DFT results

| Compound | Symmetry | System | Theory | Remark | Frequency below which phonons carry 50% of the heat [THz] | Λ_ph at 50% cumulative κ_ph [nm] |
|---|---|---|---|---|---|---|
| aluminium nitride | - | W_{i}, neutral, 1e20 defects/cm³, 300 K, relaxation-time approximation | PBEsol (partly with r²SCAN force constants) + T-matrix and Boltzmann transport | the same calculation in r2SCAN missed its lab check; from a small supercell, whose images affect the defect strongly | 4.4 | 51 |
| 3C-SiC | F-43m | Fe on C's site, charge +2, 2 unpaired electrons, Fe relaxed off the site, like an interstitial beside a vacancy, no free-carrier scattering, 1e20 defects/cm³, 300 K, relaxation-time approximation | HSE06 (partly with r²SCAN force constants) + T-matrix and Boltzmann transport | the same calculation in r2SCAN missed its lab check on dopants that give free carriers; the defect's scattering is probably a little low; leaves out scattering by the defect's spin or reorientation; may not be converged in the phonon mesh; from a small supercell, whose images affect the defect strongly | 1.9 | 3800 |
| sapphire (aluminium oxide) | - | Fe_{Al}, neutral, 5 unpaired electrons, 1e20 defects/cm³, 300 K, relaxation-time approximation | r²SCAN + T-matrix and Boltzmann transport | this method missed its lab check; leaves out scattering by the defect's spin or reorientation | 4.5 | 53 |
| β-Ga2O3 | C2/m | Ca on Ga's site, octahedral Ga site, charge -1, no free-carrier scattering, 1e20 defects/cm³, 300 K, relaxation-time approximation | PBEsol (partly with r²SCAN force constants) + T-matrix and Boltzmann transport | the same calculation in r2SCAN missed its lab check on dopants that give free carriers; the defect's scattering is probably a little low | 2.1 | 71 |
| C | Fd-3m | interstitial F, charge +1, no free-carrier scattering, 1e20 defects/cm³, 300 K, relaxation-time approximation | HSE06 (partly with r²SCAN force constants) + T-matrix and Boltzmann transport | the same calculation in r2SCAN missed its lab check on dopants that give free carriers; from a small supercell, whose images affect the defect strongly; rough, as an atom is too loosely held to be harmonic | 7.0 | 1300 |
| zinc-blende InAs | F-43m | interstitial H, charge +1, no free-carrier scattering, 1e20 defects/cm³, 300 K, relaxation-time approximation | HSE06 (partly with r²SCAN force constants) + T-matrix and Boltzmann transport | the same calculation in r2SCAN missed its lab check on dopants that give free carriers; the defect's scattering is probably a little low; rough, as an atom is too loosely held to be harmonic | 0.94 | 220 |
| cubic boron monoarsenide | - | Mg_{i}, charge +2, no free-carrier scattering, 1e20 defects/cm³, 300 K, relaxation-time approximation | r²SCAN + T-matrix and Boltzmann transport | this method missed its lab check on dopants that give free carriers | 3.0 | 520 |
| magnesia | - | Ti_{Mg}, charge +2, no free-carrier scattering, 1e20 defects/cm³, 300 K, relaxation-time approximation | HSE06 (partly with r²SCAN force constants) + T-matrix and Boltzmann transport | the same calculation in r2SCAN missed its lab check on dopants that give free carriers; the defect's scattering is probably a little low | 5.5 | 39 |
| zinc-blende GeSi | F-43m | Sb on Ge's site, ordered model, charge +1, no free-carrier scattering, 1e20 defects/cm³, 300 K, relaxation-time approximation | PBEsol (partly with r²SCAN force constants) + T-matrix and Boltzmann transport | the same calculation in r2SCAN missed its lab check on dopants that give free carriers; the real, disordered material conducts heat much less well | 1.6 | 850 |
| gallium(III) arsenide | - | C_{Ga}, charge -1, no free-carrier scattering, 1e20 defects/cm³, 300 K, relaxation-time approximation | PBEsol (partly with r²SCAN force constants) + T-matrix and Boltzmann transport | the same calculation in r2SCAN missed its lab check on dopants that give free carriers; the defect's scattering is probably a little low; from a small supercell, whose images affect the defect strongly; the force constants are rough | 1.4 | 190 |
| BN (boron nitride) | F-43m | zinc on the boron site, defect charge -1, conc. 1E20 cm-3, temp. 300 K, relaxation-time approx., w/o free-carrier scattering | HSE06 (partly with r²SCAN force constants) + T-matrix and Boltzmann transport | the same calculation in r2SCAN missed its lab check on dopants that give free carriers; the defect's scattering is probably a little low | 11 | 96 |
| bixbyite In2O3 | Ia-3 | Mo on In's site, C2-symmetric In site, charge +3, no free-carrier scattering, 1e20 defects/cm³, 300 K, relaxation-time approximation | r²SCAN + T-matrix and Boltzmann transport | this method missed its lab check on dopants that give free carriers; the defect's scattering is probably a little low | 1.3 | 150 |